With the study of a defect (r2SCAN, against HSE06's band edges), we obtain for Sb_Si in wurtzite CSi a ΔEf of the defect at midgap under optimal growth conditions for its formation of 3.21 eV.

Calculations on Li4ZnSi in P-3m1 with r²SCAN yield a ⟨γ⟩_Wulff of 0.61 J m-2, a fraction of the Wulff shape covered by the predominant {hkl} family of 61 %, a particle flatness (Wulff model) of 1, a particle elongation (Gibbs–Wulff construction) of 1.03, an equilibrium morphology sphericity of 0.87 and a ΔEf (5 nm particle) of -0.179 eV atom⁻¹.

Calculations on the (0001) surface of As2Te2S in R-3m with HSE06, as a correction to r2SCAN+rVV10 yield an ionization potential from the HSE06 hybrid functional of 4.62 eV and an electron affinity (EA) from the HSE06 hybrid functional of 3.78 eV.

With r2SCANh, we obtain for Cu2HgSnSeS3 in Cm a total magnetic moment per atom of 0.00 μB/atom.